formula & symmetry & theory & remark & mixing enthalpy with respect to I$\bar{4}$ In$_{4}$AlSb$_{5}$ and I$\bar{4}$ In$_{4}$AlBi$_{5}$ [meV atom⁻¹] \\
\hline
In4AlBi2Sb3 & P1 & DFT-HSE06 & doubtful: it includes the strain energy of another functional's geometry & 2.631 \\
In4AlBi4Sb & P1 & DFT-HSE06 & doubtful: it includes the strain energy of another functional's geometry & 1.868 \\